Calculated properties

compound	space group	functional	density of states within about 0.2 eV of the Fermi energy [states/eV per atom]	spin polarisation of the electronic states near the Fermi level [%]	highest spin moment of any atom [μ_B]
Fe7Ir	P4/mmm	r2SCAN meta-GGA	0.546	-28.57	2.748